According to r2SCAN+U, LiMn2P3O12 (space group P-1, No. 2) has an energy above the ground-state hull of 14 meV per atom and a ρ of 3.26 g cm⁻³.